Calculated properties

According to hybrid DFT (HSE06), ordered Al0.5Ga1.5NP (No. 156) has a Hill shear modulus of 64.74 GPa, a modulus of elasticity (Hill average) of 164.2 GPa, an elastic constant C11 of 200.0 GPa, an elastic constant C12 of 68.23 GPa, an elastic constant C13 of 65.79 GPa and an elastic constant C33 of 269.8 GPa.

At the PET-OMat-S (machine-learned potential) level, Cr2GaC (C2/m) shows a bulk elastic modulus of 156 GPa. Measurements on Cr2GaC (MAX phase, P63/mmc) find a bulk modulus of 188 GPa.

According to rVV10, hafnium ditelluride (No. 164) (at a pressure of 1 GPa) has an atomic volume of 30.6 A^3/atom.

At the DFT (r2SCAN) level, Zn2RhSc3 (No. 123) shows an atomic volume of 17.8 A^3/atom.

At the optB88-vdW level, Lu2MgO4 (No. 64) shows a me* of 0.37 mₑ.

According to hybrid DFT (HSE06), PtBaP (No. 187) has a density of states within about 0.2 eV of the Fermi energy of 0.417 states/eV per atom and an average Fermi velocity of 6.241 10⁵ m/s.

According to DFT (r2SCAN), In4GaAs3N2 (No. 44) has a formation energy of -0.19 eV atom⁻¹.

According to rVV10, Nb2S (No. 129) (+1% [110] uniaxial strain) (remark: without LO-TO splitting) has a highest-frequency Γ mode without LO–TO splitting of 300 cm⁻¹.

According to hybrid DFT (HSE06), NbCs2F4 (No. 139) (remark: doubtful: this method may have relaxed the cell to another structure than the given one) has a formation energy of -2.30 eV atom⁻¹.

According to MACE-MPA-0 (machine-learned potential), Cd6STe5 (No. 164) has a bulk elastic modulus of 45 GPa.

At the hybrid DFT (HSE06) level, NbLaBa2O6 (No. 87) (-0.8% [100] uniaxial strain) shows a calculated VBM–CBM gap of 4.60 eV.

At the DFT (r2SCAN) level, ordered In0.375Ga0.625P0.25As0.75 (No. 160) (applied [1-100]–[0001] shear of +2.4%) shows an average nearest-neighbour interatomic distance of 2.470 angstrom, a shortest bond length from P to its first coordination sphere of 2.368 angstrom and a longest P–neighbour distance in the first coordination sphere of 2.555 angstrom.

According to AM05, AuNi2 (No. 139) has a calculated VBM–CBM gap of 0.00 eV.

According to MN15-L, BAlPSb (No. 160) has a hole effective mass mh* harmonically averaged over directions of 0.258 mₑ.

At the DFT (r2SCAN) level, Zn3Ta (No. 123) shows an a-axis lattice constant of 2.865 angstrom, a unit-cell parameter c of 7.200 angstrom, a crystallographic density Dx of 10.59 g/cm³ and an average nearest-neighbour interatomic distance of 2.666 angstrom.

At the hybrid DFT (HSE06) level, Fr2Tl2I3Br (Pm) (+2% uniaxial strain along [001]) shows an atomic volume of 51.5 A^3/atom.

According to rVV10, WNbS3Se (No. 156) has an atomic volume of 20.0 A^3/atom.

According to PBEsol+DMFT, AgAuPdY (No. 22) has a maximum dynamically screened moment of a d shell in the paramagnetic state of 0.016 Bohr magnetons, a largest instantaneous d-shell magnetic moment of 0.691 Bohr magnetons and a QP mass enhancement of 1.006.

At the DFT (r2SCAN) level, Hf2SnSiO8 (Cmm2) shows a formation energy of -3.04 eV atom⁻¹.

According to DFT (r2SCAN), ZnLaAs (No. 194) has a wavenumber of the lowest-lying optical phonon at the Brillouin zone centre (negative if imaginary) of -38.01 cm⁻¹.

According to DFT (LDA), Cs2KCl3 (P-3m1) has a me* of 0.39 mₑ.

At the DFT (PBEsol) level, Cu4PtAg (No. 216) shows a density of states within about 0.2 eV of the Fermi energy of 0.397 states/eV per atom, a Hill shear modulus of 59.19 GPa, a modulus of elasticity (Hill average) of 159.5 GPa, an elastic constant C11 of 236.2 GPa, an elastic constant C12 of 143.0 GPa and an elastic constant C44 of 69.46 GPa.

According to GFN1-xTB (tight binding), Ga5P4Sb (Imm2) has an atomic volume of 23.6 A^3/atom.

According to rVV10, STe2 (No. 69) has a bulk elastic modulus of 47 GPa.